Calculated properties

| Formula | Case | Theory | Remark | Spin-up channel area-specific resistance [fΩ m²] | Spin-down channel area-specific resistance [fΩ m²] |
|---|---|---|---|---|---|
| cobalt on the Al sublattice at the Σ3 (112)[1-10] symmetric tilt grain boundary in RuAl with the CsCl structure | 1.15 solute atoms per nm² | PBEsol + Landauer transport | the same calculation in r2SCAN missed its lab check on pure metals' clean boundaries; what a magnetic solute adds depends strongly on the functional; the functionals differ on the solute's moment; may not be converged | 1.55 | 1.65 |